{"formula": "Hg2SnCl6", "sg": "C2/m", "xc": "r2SCAN+rVV10", "decomposition energy (negative if stable) [meV/atom]": 15}
{"formula": "ZnBr3Cl", "sg": "Pmma", "xc": "r²SCAN", "ε∞": 3.79}
{"formula": "LiMg2Hg2", "sg": "P4/mbm", "xc": "r2SCAN, from the optical spectrum", "intraband plasma frequency [eV]": 6.51}
{"formula": "Sr2Pd2Ag", "sg": "Immm", "xc": "time-dependent LDA", "position of the main maximum of −Im(1/ε) in TD-DFT [eV]": 30.6}